- (Mg, Sb) co-doped anatase TiO2 (4 Mg_Ti + 8 Sb_Ti in 12 f.u.), lowest-energy configuration found, zero stress, space group Cm, ideal anatase axes with a ≤ b: DFT (PBEsol) (remark: the same calculation in r2SCAN+rVV10 missed its lab check; the gap is narrow, which makes responses unsure) soft-mode share of the ionic permittivity along a 0.26, soft-mode share of the ionic permittivity along b 0.29, soft-mode share of the ionic permittivity along c 0.30
- perovskite polymorph of BaZrO3, epitaxial (111) film, 0% in-plane biaxial strain, C2/c symmetry, axes apc ≤ bpc ≤ cpc: DFT-LDA (remark: the same calculation in r2SCAN+rVV10 missed its lab check; its symmetry isn't settled; r2SCAN+rVV10 missed a lab check of how strain shifts anatase's soft mode) soft-mode share of the ionic permittivity along a 0.55, soft-mode share of the ionic permittivity along b 0.55